Calculated properties

With PBEsol, we obtain for Zr₄In₂N [I4₁/amd] an ω_p,min over all directions of 1.54 eV, a highest Drude plasma frequency along any direction of 1.81 eV, a plasma frequency for light polarized along a of 1.54 eV, a plasma frequency along the b axis of 1.54 eV, an ω_p (E ∥ c) of 1.81 eV and a √⟨v_F²⟩ of 2.15 10⁵ m/s.
With Boltzmann equation in PET-MAD, on a structure that the potential relaxed and DFT didn't, we obtain for Bi₈Te₃ [R3̄m] (temperature: 300) an average fractional linewidth Γ/ω at room temperature from the phonon BTE with an ML potential of 2.33 %, a MLIP-BTE fraction of phonon thermal conductivity arising from intermode tunneling at room temperature of 10.05 %, a 4ph share of the total scattering rate of heat-carrying phonons at room temperature (phonon BTE with an ML potential) of 23.2 % and a phonon mean free path at which the normalized cumulative κ_L reaches 0.5 (BTE with an MLFF, T = 300 K) of 13.7 nm.
Calculations on spinel CdIn₂O₄ [Fd3̄m] with r²SCAN yield a lattice thermal conductivity along the most conductive direction at room temperature (BTE, r2SCAN) of 16.54 W m-1 K-1.
Calculations on Mo₂O₃ [R3̄c] with r²SCAN yield a crystallographic density D_x of 7.62 g/cm³, an energy relative to the most stable decomposition products of 27 meV/atom, an E_coh of 5.81 eV per atom and a N(E_F) of 0.13 per eV per atom.
Calculations on Na₄CuO₃ [Cc] with Boltzmann equation in r2SCAN+U (remark: without scattering by spins) yield a ratio of κ_ph along the most conductive direction to that along the least conductive (300 K, Boltzmann equation, r²SCAN+U) of 1.19, a lowest directional κ_L at room temperature (r2SCAN+U, phonon BTE) of 1.01 W m-1 K-1, a Tr(κ_ph)/3 at room temperature from the phonon Boltzmann equation at the r2SCAN+U level of 1.11 W m-1 K-1 and an orientationally averaged lattice contribution to the thermal conductivity for a crystallite size of 20 nm at room temperature (DFT+U, r2SCAN functional) of 1.02 W m-1 K-1.
With Meep, on r2SCAN+U with the gap of HSE06, we obtain for Zn₃Ni₄Sb₂O₁₂ [C2/c] a polarization contrast ratio of the wire grid at a wavelength of 248 nm of 5.7 dB and a wire grid polariser transmission at 248 nm of 80 %.
Calculations on NiSi [Pmmn] with phonons alone in r2SCAN, at 300 K yield an electron λ_mfp (300 K, r2SCAN, any SOC correction applied) of 15.3 nm and a resistivity due to phonon scattering at room temperature, calculated with the r2SCAN functional and any correction for spin-orbit interaction of 9.57 μΩ cm.
Calculations on the ordered CdSe₀.₇₅S₀.₂₅(103) surface [I4̄2m] with r2SCAN+rVV10 yield a surface energy of 0.7 J m-2.
With r²SCAN, we obtain for Fe7Ni2 [P-3m1] a formation energy per atom of 0.0 eV per atom.
Calculations on La₂Fe₂Se₅ [Cmc2₁] with r²SCAN yield a net magnetic moment μ of 0.0 μB per atom.
With r2SCAN+rVV10, we obtain for CsIn₅S₈ [C2/m] a formation energy per atom of -0.9 eV per atom.
Calculations on ordered MgGeAs₀.₅P₁.₅ [C2] with r2SCAN+rVV10 yield a lattice thermal conductivity along the a axis at room temperature from the Boltzmann transport equation with r2SCAN of 17.62 W m-1 K-1, a lattice contribution to the thermal conductivity along b at room temperature (Boltzmann transport, r2SCAN meta-GGA) of 15.33 W m-1 K-1, a lattice thermal conductivity κ_L in the c direction at room temperature from the phonon BTE with the r2SCAN functional of 16.88 W m-1 K-1, a Λ_50 at room temperature (phonon BTE, r2SCAN) of 167.9 nm, an average lattice thermal conductivity κ_L at room temperature without isotope scattering (Boltzmann transport equation, r2SCAN) of 17.25 W m-1 K-1 and a four-phonon (4ph) share of scattering among the phonons responsible for heat transport at room temperature from the Peierls–Boltzmann equation in r2SCAN of 6.8 %.